Calculated properties

Crystal	Symmetry	Method	Result
Cs2NaNpF6	Fm-3m	DFT-r2SCAN	net spin moment 0.40 μB/atom
RbRuHCl6	P-1	r²SCAN+rVV10	E_f -1.11 eV/atom
Rb3SiS3	C2/m	r²SCAN+rVV10	average atomic basin volume of rubidium from Bader analysis 28.6 Å3; average atomic basin volume of silicon from Bader analysis 9.4 Å3; average atomic basin volume of sulfur from Bader analysis 37.4 Å3
BaCuAlGe2	I-4m2	DFT-r2SCAN	barium 5d density of states at the Fermi energy per eV per barium atom 0.17; copper 3d density of states at the Fermi energy per eV per copper atom 0.085; aluminum 3p density of states at the Fermi energy per eV per aluminum atom 0.090; germanium 4s density of states at the Fermi energy per eV per germanium atom 0.048; germanium 4p density of states at the Fermi energy per eV per germanium atom 0.22
CsAgMgTe2	I-4m2	r²SCAN+rVV10	elastic stiffness constant C11 52.6 GPa; elastic stiffness constant C12 11.1 GPa; elastic stiffness constant C13 15.6 GPa; elastic stiffness constant C33 35.6 GPa; elastic stiffness constant C44 13.3 GPa; elastic stiffness constant C66 10.2 GPa
Cs2SrBrCl3	Immm	r²SCAN+rVV10	Sr–Cl nearest-neighbor distance 2.80 Å; Sr–Br nearest-neighbor distance 2.92 Å; Cs–Cl nearest-neighbor distance 3.34 Å
Ca2Pd2Sn	C2/c	DFT-r2SCAN	magnitude of the Pd quadrupole coupling constant 186 MHz; frequency of the uppermost Pd NQR line 53.7 MHz; electric field gradient Vzz at Sn -3.61 ×10²¹ V/m²; electric field gradient asymmetry η at the tin nucleus 0.29
Ba2RuH6	Fm-3m	DFT-r2SCAN	valence-band separation Ev1 − Ev2 0.00 eV
NdMn6Sn6	Immm	DFT-r2SCAN	net non-4f spin moment including spin–orbit interaction 2.25 μB per formula unit
Mg2In6Ga	C2/m	DFT-r2SCAN	volume-normalised absorption cross-section of a small spherical particle in water over 400–700 nm 3.4 μm²/μm³; volume-normalised absorption cross-section of a small spherical particle in water over 700–1350 nm 0.95 μm²/μm³
CsKCo2Br8	P-1	r²SCAN+U+rVV10	energy above the ground-state hull 127 meV per atom; crystallographic density Dx 3.75 g/cm^3
Cs2CuScI6	Fm-3m	r²SCAN+rVV10	valence-band separation Ev1 − Ev2 0.00 eV
Rb2K2RhO4	C2/m	DFT-r2SCAN	conduction-band effective mass at 4° from the normal to the (001) plane 5.7 m₀; electron m* at 4° relative to the a axis 31 m₀
Cs3PbGe2Br9	P-3m1	r²SCAN+rVV10	volume per atom 35.4 Å^3/atom
Sc2Ga3	Fdd2	DFT-r2SCAN	volume-normalised absorption cross-section of a small spherical particle in water over 400–700 nm 16 μm²/μm³; volume-normalised absorption cross-section of a small spherical particle in water over 700–1350 nm 4.6 μm²/μm³
hauerite (MnS2)	-	DFT-r2SCAN	average manganese spin moment with its induced spin polarisation included 4.85 μB
CaMg2Ga2	I4/mmm	DFT-r2SCAN	calcium 3d density of states at the Fermi energy per eV per calcium atom 0.42; gallium 4s density of states at the Fermi energy per eV per gallium atom 0.027; gallium 4p density of states at the Fermi energy per eV per gallium atom 0.82
Ca2MgMoO6	C2/m	DFT-r2SCAN	magnitude of the Mg quadrupole coupling constant 2.09 MHz; frequency of the uppermost Mg NQR line 0.561 MHz; electric field gradient Vzz at Mo 1.86 ×10²¹ V/m²; electric field gradient asymmetry η at the molybdenum nucleus 0.90; magnitude of the Mo quadrupole coupling constant 0.990 MHz; frequency of the uppermost Mo NQR line 0.266 MHz
Sr2Au5Al	I4mm	DFT-r2SCAN	CIELAB lightness L* 85; a* coordinate in CIELAB color space -3; CIELAB b* -2; C* 4
LiBaIrF6	P312	DFT-r2SCAN	magnitude of the Ba quadrupole coupling constant 75.0 MHz; frequency of the uppermost Ba NQR line 37.5 MHz; electric field gradient Vzz at F 14.0 ×10²¹ V/m²; electric field gradient asymmetry η at the fluorine nucleus 0.16
Cs3Zn(NO3)I4	Pnma	DFT-HSE06	computed band-gap energy 4.47 eV
ScGaAl	P6_3/mmc	DFT-r2SCAN	width of the hyperbolic frequency range 0.00 eV; average interband contribution to Im(ε) in the 800–2500 nm range 27
BaHfWN4	P2_1/m	DFT-r2SCAN	electric field gradient Vzz at Ba -22.9 ×10²¹ V/m²; electric field gradient asymmetry η at the barium nucleus 0.02; magnitude of the Ba quadrupole coupling constant 131 MHz; frequency of the uppermost Ba NQR line 65.3 MHz; electric field gradient Vzz at Hf -21.8 ×10²¹ V/m²; electric field gradient asymmetry η at the hafnium nucleus 0.09
KIn5S8	C2/m	DFT-r2SCAN	elastic stiffness constant C46 0.6 GPa
Fe2CoInN	P4/mmm	r²SCAN + spin-orbit coupling	magnetocrystalline anisotropy K -0.94 MJ/m³; magnetocrystalline anisotropy (MCA) -0.11 meV per magnetic atom; μ₀M_spin 1.09 T
HfSiS	P4/nmm	DFT-r2SCAN	volume-normalised absorption cross-section of a small spherical particle in water over 400–700 nm 12 μm²/μm³; volume-normalised absorption cross-section of a small spherical particle in water over 700–1350 nm 6.3 μm²/μm³
Ag2BiF5	Pnma	DFT-r2SCAN	hole mass along the b-axis 2.7 m₀; effective hole mass parallel to a 13 m₀; c-axis hole effective mass 33 m₀
Mg2BiS	R-3m	DFT-r2SCAN	density of states at the Fermi energy 0.22 per eV per atom
V5W5Si6	Cm	DFT-r2SCAN	plasma energy ħω_p 2.28 eV; rms Fermi velocity ⟨v_F²⟩^(1/2) 2.11 ×10⁵ m/s; bulk resistivity × electron mean free path 21.6 ×10⁻¹⁶ Ω m²; lowest Drude plasma frequency 2.20 eV; ħω_p (max) 2.37 eV; ρ × λ (best axis) 19.0 ×10⁻¹⁶ Ω m²
TlFe3(SO4)2(OH)6	R-3m	r²SCAN+U shifted to the HSE06 gap	direct optical absorption onset E_onset at 1 μm⁻¹ 2.91 eV; computed absorption onset energy minus bandgap 0.18 eV; direct optical absorption onset E_onset at 10 μm⁻¹ 3.89 eV; linear absorption coefficient (direct transitions, 589 nm) 0.00 per μm; ideal solar cell efficiency for a 0.5 μm thick absorber with direct absorption only 5.9 %
K2SrP2O7	P2_1/c	r²SCAN shifted to the HSE06 gap	direct optical absorption onset E_onset at 1 μm⁻¹ 7.78 eV; computed absorption onset energy minus bandgap 1.08 eV; direct optical absorption onset E_onset at 10 μm⁻¹ 8.62 eV; linear absorption coefficient (direct transitions, 589 nm) 0.00 per μm; ideal solar cell efficiency for a 0.5 μm thick absorber with direct absorption only 0.0 %
Sc8MgAg2	C2/m	DFT-r2SCAN	average atomic basin volume of scandium from Bader analysis 17.9 Å3; average atomic basin volume of magnesium from Bader analysis 28.2 Å3; average atomic basin volume of silver from Bader analysis 35.4 Å3